gas-phase reaction Y(vinyl)3 → Y(vinyl)2 + vinyl by a collision-limit estimate on ωB97M(2)//PBE0-D3(BJ) (remark: not checked against measurements) => log10 of an upper bound on the high-pressure rate constant in s⁻¹ (200 °C) -18.5, log10 of an upper bound on the high-pressure rate constant in s⁻¹ (300 °C) -11.9, log10 of an upper bound on the high-pressure rate constant in s⁻¹ (400 °C) -7.3
amorphous In-Ga-Zn-O (In:Ga:Zn = 5:1:6), O atom (neighbours Zn at 1.93 Å (which has 4 O), In at 2.07 Å (5 O), In at 2.12 Å (5 O)), quenched sample no. 4, free of defects by r2SCAN (remark: not checked against measurements; a learned potential made the glass) => initial-state O 1s binding-energy shift (relative to its element's mean in the defect-free film) -0.16 eV
iridium monosilicide (IrSi) in Pnma, no. 62, Si vacancy (V_Si) by PBEsol + defect scattering theory (remark: not checked against measurements; the crystal distorts easily, so it may depend on the cell; only the initial slope, as a whole at.% may add far less; may not be converged with the cell's size; may depend on the cell's size) => residual resistivity in the dilute limit (averaged over directions) 229 μΩ cm per at.%
two-atom system of uncharged Se and Hg in free space, lowest electronic state found, relative to the separated-atom limit by scalar-relativistic r2SCAN (remark: not checked against measurements) => interaction energy (0.8 Å apart) 596.0 eV, interaction energy (0.9 Å apart) 366.0 eV, interaction energy (1 Å apart) 226.0 eV, interaction energy (1.1 Å apart) 141.1 eV, interaction energy (1.2 Å apart) 89.04 eV, interaction energy (1.3 Å apart) 56.63 eV
SrTiO₃ perovskite (2 Er_Ti + 1 O vacancy per 4 f.u.), lowest-energy configuration found, zero stress, space group Pm by LDA (remark: not checked against measurements; 4f levels left out) => computed band gap 2.50 eV
reaction Mo(C6H6)* → Mo(cyclo[CCHCHCHCHCH])* + H* on Si-terminated tetragonal MoSi2(112) by RPBE//rev-vdW-DF2 (remark: this method puts whole depositions too far uphill) => reaction energy (each species adsorbed separately) -0.12 eV
amorphous Si3N4 with 4.3 NH2 and 4.3 NH per nm², reaction C2F3O2* + H* → CHF3 + CO2* at a full inhibitor layer of CF3COOH (bound by CF3COOH + NH2* → C2O2F3* + NH3; 3.4 per nm²), 1.16 nm² cell by transition-state theory on r2SCAN+rVV10 (remark: this method missed its lab check on layers' densities and losses; its edge-sharing tetrahedra may be unusually reactive; one patch of a glass that a learned potential made; the slab has a lower form) => log10 of the rate constant of desorption of the gaseous product in s⁻¹ (250 °C) 11.7
Si(110) surface with each topmost Si atom bonded to one H atom, etch step (*Si)(*SiH)2SiH + CF2(g) → (*SiH)2SiH-CF2-*Si (CF2 inserting into the Si-Si back bond), 1.25 nm² supercell by r2SCAN+rVV10 => Si-C distance at the transition state (a bond that the reaction forms, shorter of two) 2.10 Å, Si-C distance at the transition state (a bond that the reaction forms, longer of two) 2.51 Å, Si-Si distance at the transition state (a bond that the reaction breaks) 2.51 Å
scandium monogermanide (ScGe) in Cmcm, no. 63, relaxed using the r2SCAN functional, c the shortest axis and b the longest by HSE06 + Boltzmann transport with a constant mean free path (remark: not checked against measurements) => transverse orbital magnetoresistance Δρ/ρ (averaged over three axes, with field times mean free path at 100 T nm) 0.58 %, transverse orbital magnetoresistance Δρ/ρ (averaged over three axes, with field times mean free path at 1000 T nm) 26 %, longitudinal orbital magnetoresistance Δρ/ρ (averaged over three axes, with field times mean free path at 100 T nm) 0.33 %, longitudinal orbital magnetoresistance Δρ/ρ (averaged over three axes, with field times mean free path at 1000 T nm) 14 %
amorphous InGaZnO₄ (a-InGaZnO₄), Zn atom (bonded to 4 O; 3.88 Å from the defect) (the higher in coupling of 2 such) at an O vacancy holding one H (charge -1; as H on metal; the missing O was bonded to 1 In and 3 Ga; nearest metals Ga at 2.0 Å, Ga at 2.2 Å, Ga at 2.5 Å, In at 2.5 Å and In at 2.9 Å) by LAK on r2SCAN geometries (remark: such values missed their lab check; a learned potential made the glass; metals trap two of the electrons, and in HSE06 such forms are almost never as stable as charge +1) => quadrupole coupling C_Q of ⁶⁷Zn 49.8 MHz
interstitial F at the coincidence interface of tetragonal MoSi2(110) with Ti(0001), one solute per 0.71 nm² of interface, lattice-matched at 4:9 surface cells with a 0.1° twist, mismatch strain of 2.8% and 2.5% taken up by Ti by r2SCAN (remark: not checked against measurements; an idealized interface, with no sites tried inside the Ti) => segregation energy from an interstitial site in bulk MoSi2 (negative if bound) (most stable site) -6.02 eV
isolated Ru adatom on Ta(110) with 25% Pt in the top layer by r2SCAN+rVV10 (remark: the added element's arrangement is assumed) => distance to the nearest Ta atom (at the easiest hop's saddle) 2.29 Å, height above the clean surface's outermost atom (at the easiest hop's saddle) 1.66 Å, Bader charge (at the easiest hop's saddle) -0.61 e, magnitude of its Hirshfeld spin moment (at the easiest hop's saddle) 0.00 μB
Ir growth on Ir(211) by thermal ALD with alternating pulses of Ir(Cp)(COD) and H₂, doses: 10 Pa for 2 s then 100 Pa for 10 s, with 5 s purges, cod: 1,5-cyclooctadiene by a mean-field microkinetic model on r2SCAN+rVV10//rev-vdW-DF2 (worse than guessing on published processes) (remark: this model missed its lab check; every site acts as a step edge in the model; the model has no sink for the precursor's carbon, so any that stays limits growth) => lowest temperature of the ALD window (scanned from 50 to 400 °C) 225 °C
zinc-blende indium phosphide, W-for-In substitution (W_In), +1 charge state with 2 unpaired e⁻, excluding scattering by free carriers by HSE06 (partly with r2SCAN force constants) + T-matrix and Boltzmann transport (remark: the same calculation in r2SCAN missed its lab check on dopants that give free carriers; the defect's scattering is probably a little low; leaves out scattering by the defect's spin or reorientation) => lattice thermal conductivity at 300 K (1e17 defects/cm³) 71.6 W/(m K), lattice thermal conductivity at 300 K (1e18 defects/cm³) 70.8 W/(m K), lattice thermal conductivity at 300 K (1e19 defects/cm³) 63.9 W/(m K), lattice thermal conductivity at 300 K (1e20 defects/cm³) 38.3 W/(m K), lattice thermal conductivity at 300 K (1e21 defects/cm³) 15.7 W/(m K)
short-circuited WSi₂(110)/wurtzite GaN(0001)/WSi₂(110) capacitor, 8 cation planes thick, tetragonal WSi2 strained to fit the film, abrupt single-domain model by LDA on r2SCAN+rVV10 geometries (remark: the same calculation in HSE06 missed its lab check; the electrode is strained by up to 6.1%; an electrode reconstructed; in GaN, electron barriers came out too high and hole barriers too low) => electron barrier (interface that the polarization points away from) 0.33 eV, electron barrier (interface that the polarization points toward) 1.17 eV, hole barrier (interface that the polarization points away from) 1.62 eV, hole barrier (interface that the polarization points toward) 0.78 eV
dried a-SiO₂ substrate with strained Si exposed at the surface and free OH at 1.4 groups/nm², reaction SiH4 → SiH3* + H* (opening one of the surface's Si-O bonds), supercell area 1.45 nm², p_gas = 10 Pa by transition-state theory on ωB97M-V//r2SCAN+rVV10 (remark: r2SCAN+rVV10 missed its lab check on sticking probabilities; one patch of a glass that a learned potential made; the slab has a lower form) => Arrhenius activation energy of the reaction from the adsorbed state (250 °C) 0.46 eV, log10 of the rate constant of the reaction from the adsorbed state in s⁻¹ (250 °C) 6.6, log10 of the reverse rate constant in s⁻¹ (250 °C) -2.4, log10 of the forward rate per site in s⁻¹, ignoring the reverse reaction (250 °C) -0.6
the reaction CH2C* → CHC* + H* on Ru(10-15) by harmonic transition-state theory on r2SCAN+rVV10//rev-vdW-DF2 (remark: the same calculation in rev-vdW-DF2 missed its lab check on barriers) => log10 of the forward rate constant in s⁻¹ (200 °C) 11.0, log10 of the forward rate constant in s⁻¹ (300 °C) 11.4, log10 of the forward rate constant in s⁻¹ (400 °C) 11.6, log10 of the backward rate constant in s⁻¹ (300 °C, per site at unit coverages) 5.5
two-atom system of uncharged Ag and In in free space, screened-to-unscreened ratio of the internuclear potential, for the lowest state found by scalar-relativistic r2SCAN (remark: not checked against measurements) => screening function (1.4 Å apart) 0.00197, screening function (1.5 Å apart) 0.00134, screening function (1.6 Å apart) 0.000901, screening function (1.8 Å apart) 0.000355, screening function (2 Å apart) 8.17e-05, screening function (2.2 Å apart) -5.5e-05
tricarbonyl(2,3-dimethylbutadiene)ruthenium adsorbed on bare RuO2(110), molecular adsorption, coverage 0.85 nm⁻² by vdW-DF2 (remark: the same calculation in r2SCAN+rVV10 missed its lab check) => adsorption energy (negative if bound) -1.51 eV
reaction Ru(chd)(CO)3(g) + 6 Al(CH3)3(g) → RuAl6(s) + chd(g) + 3 CO(g) + 18 CH3(g), chd: 1,3-cyclohexadiene by ωB97M-V with measured sublimation enthalpies and rev-vdW-DF2's formation energy of the solid (remark: this method missed its lab check) => reaction enthalpy at 298 K 30.96 eV
Ruddlesden-Popper Sr4Ti3O10 with 2 Al for Ti and 1 O vacancy in 2 formula units, lowest arrangement found, stress-free, space group Amm2, the ideal Ruddlesden-Popper cell's axes a ≤ b by LDA (remark: the same calculation in r2SCAN+rVV10 missed its lab check; its symmetry isn't settled) => soft-mode frequency along a 162 cm-1, soft-mode frequency along b 162 cm-1, soft-mode frequency along c 178 cm-1, soft-mode share of the ionic permittivity along a 0.11, soft-mode share of the ionic permittivity along b 0.11, soft-mode share of the ionic permittivity along c 0.32
a-Al₂O₃ slab with 7.2 surface OH per nm², reaction [C4H12NSi]* + Mo(cht)(CO)3 → [C4H12NSi]Mo(cht)(CO)2* + CO (Mo(cht)(CO)3 = tricarbonyl(cycloheptatriene)molybdenum) at a full inhibitor layer of bis(dimethylamino)dimethylsilane (bound by SiMe2(NMe2)2 + H* → SiC4H12N* + C2H7N; 1.8 per nm²), 1.11 nm² surface unit cell by ωB97M-V//r2SCAN+rVV10 (remark: not checked against measurements; a spectator ligand has slipped on or left its metal; an unconfirmed saddle; one patch of a glass that a learned potential made; the slab has a lower form) => transition-state energy (relative to the separated reactants) 0.83 eV, activation barrier (from the adsorbed state) 1.58 eV
hydroxylated MgO(111), 13.1 bridging OH/nm², reaction OH* + aniline → NHPh* + H2O (surface group's replacement), surface cell area 0.91 nm² by RPBE//r2SCAN+rVV10 (remark: not checked against measurements; a lower path may exist; the product isn't quite the equation's) => activation barrier (from the adsorbed state) 2.29 eV, transition-state energy (relative to the separated reactants) 2.56 eV, reverse barrier (from the adsorbed products) 0.27 eV
gas-phase dissociative electron attachment e⁻ + HfMe(OMe) → HfMe⁻ + OCH3 by B2GP-PLYP-D3(BJ)//ωB97X-D3(BJ) (remark: not checked against measurements) => thermochemical threshold energy at 0 K 5.26 eV